Crystal  Symmetry  System  Theory  Substitutional energy [eV]
cubic BaO3Zr  Pm-3m  Ca-on-Ba substitution, 1 of 7 replaced  MACE-MPA-0 (machine-learned potential)  0.6
pseudocubic CdIn2Se4  -  Ag-on-Cd substitution, 1 of 4 replaced  GGA-PBEsol  1.7
Hf2N2S  P63/mmc  P-on-S substitution, 1 of 6 replaced  GGA-PBEsol  2.6
Ti2TaVSi4 (titanium tantalum vanadium silicide)  Pmm2  Zr-on-vanadium substitution, 1 of 4 replaced  MACE-MPA-0 (machine-learned potential)  -0.3